DFT results

Task: estimate the PET-OMat-S (machine-learned potential) result for ordered CdSi0.5Ge0.5P0.5As1.5 in P1 (remark: without LO-TO splitting).
Answer: top zone-centre optical mode 416 cm⁻¹

Task: estimate the HSE06 result for AgAlNiTi in F-43m (at 8 GPa) (remark: without LO-TO splitting).
Answer: top zone-centre optical mode 301 cm⁻¹

Q: What does PBEsol give for Ga6La in P4/mmm (remark: without LO-TO splitting)?
A: The top zone-centre optical mode is 273 cm⁻¹.

Q: What does rVV10 give for As2SSe2 in C2/m (remark: without LO-TO splitting)?
A: The top zone-centre optical mode is 292 cm⁻¹.

Q: What does PBEsol give for AuLa2LiO2Te2 in P-4m2 (+1.5% biaxial strain in the (001) plane, other dimensions held) (remark: without LO-TO splitting)?
A: The top zone-centre optical mode is 390 cm⁻¹.

Task: estimate the rVV10 result for Au2SiTe3 in Cmc2_1 (remark: without LO-TO splitting).
Answer: top zone-centre optical mode 346 cm⁻¹

Task: estimate the r2SCAN result for Al2In2NSb3 in P-4m2 (remark: without LO-TO splitting).
Answer: top zone-centre optical mode 352 cm⁻¹

Q: What does PBEsol give for stannite CdCu2GeTe4 (at 1.5 GPa) (remark: without LO-TO splitting)?
A: The top zone-centre optical mode is 229 cm⁻¹.